First-principles data

DFT-r2SCAN run on orthorhombic silver(I) sulfate(111) surface (Fddd), Ag termination above O finished: surface energy γ = 0.33 J/m²
DFT-r2SCAN run on L10 GaMn(101) surface (P4/mmm), GaMn termination above GaMn finished: surface energy γ = 1.14 J/m²